Computed values

1. Si–C scission (cluster: Si(OH)F2-CH3, model for: low-k OSG, etchant: aq. NH2O⁻), 1 M etchant, 3 more waters treated explicitly, associative channel: DLPNO-CCSD(T)/CBS//B3LYP-D4 plus ωB97M-V/SMD solvation (remark: this method missed its lab check; the change with temperature is unreliable) log10 of the Eyring rate per bond in s⁻¹ (80 °C, 1 mol/L of etchant) -6.8
2. aqueous reaction Hf(OH)3-OSi(OH)3 + HCl (Hf–O cleavage, Hf silicate cluster model), with 3 extra waters treated explicitly, 1 mol L⁻¹ preassembled etchant, metal first coordinates the incoming group: ωB97M-V/SMD//B3LYP-D4 (remark: this method missed its lab check; the metal has fewer neighbors than in many solids, so may react far more easily than its film; the metal may hold too few waters; ωB97M-V's barriers on metals are below measured ones; forms with a further bridge, which can be much lower, were left out) log10 of the Eyring rate per bond in s⁻¹ (25 °C, 1 mol/L of preassociated etchant) 0.8